* tetragonal BaSrMnO4 [I4mm], indium at the manganese position, 1 in 4: SCAN+rVV10 total spin magnetic moment of the cell 2 μB, maximum local spin moment 2.640 μB
* rhombohedral RhFeNi2O6 [R3], ruthenium at the rhodium position, 1 in 4: r2SCAN (remark: doubtful) total spin magnetic moment of the cell 27 μB, maximum local spin moment 3.859 μB
* monoclinic KScTi2O6 [C2/c], cadmium at the scandium position, 1 in 4: r2SCAN total spin magnetic moment of the cell 1 μB, maximum local spin moment 0.191 μB
* tetragonal potassium niobium oxide, cobalt at the niobium position, 16.7% Co: PBEsol total spin magnetic moment of the cell 1.996 μB, maximum local spin moment 1.055 μB
* Hf2MoO6 [C2/m], V substituting for Hf, 25% V: PBEsol+U total spin magnetic moment of the cell 5 μB, maximum local spin moment 1.922 μB
* orthorhombic AgCNS [Pnnm], V substituting for Ag, 1 in 8: LDA total spin magnetic moment of the cell 4 μB, maximum local spin moment 3.215 μB
* tetragonal STO [I4/mcm], rhenium at the strontium position, 1 in 8: HSE06 (remark: doubtful) total spin magnetic moment of the cell 2.998 μB
* indium(III) antimonide (InSb), tungsten at the indium position, 1 in 16: r2SCAN+D3(BJ)-ATM (remark: doubtful: the moment doesn't fit the electron count, so bands are partly filled on this k-mesh) total spin magnetic moment of the cell 1.25 μB, maximum local spin moment 0.858 μB
* tetragonal zinc orthotitanate (Zn2TiO4) [P4322], gallium at the zinc position (4-fold site), 1 in 8: LDA total spin magnetic moment of the cell 0.941 μB, maximum local spin moment 0.407 μB
* orthorhombic MgScTiS4 [Imma], fluorine at the sulfur position (next to 1 Mg, 1 Sc and 2 Ti), 6.25% F: HSE06 total spin magnetic moment of the cell 5 μB, maximum local spin moment 1.144 μB
* monoclinic ordered MoS0.6Se1.4 [Cm], neutral vacancy on the molybdenum sublattice (site 5 of 5), 45-atom cell: LDA (remark: doubtful) total spin magnetic moment of the cell 0.000 μB
* InSiTe3 [P-31m], Rh substituting for Si, 1 in 6: r2SCAN+rVV10 (remark: doubtful) total spin magnetic moment of the cell 0.500 μB, maximum local spin moment 0.196 μB
* MoOBr4 [I4], neutral Br interstitial, 30-atom cell: rVV10 (remark: doubtful: the moment doesn't fit the electron count, so bands are partly filled on this k-mesh) total spin magnetic moment of the cell 0.778 μB, maximum local spin moment 0.189 μB
* rhombohedral ZnInAsTe [R3m], bismuth at the tellurium position, 1 in 7: HLE16 (remark: doubtful) total spin magnetic moment of the cell 1 μB
* rutile iridium dioxide, rhenium at the iridium position, 1 in 8: vdW-DF2 (remark: doubtful) total spin magnetic moment of the cell 0.205 μB
* Bi3InO6 [R-3], As substituting for O (4-fold site), 1 in 24: LDA total spin magnetic moment of the cell 1 μB, maximum local spin moment 0.533 μB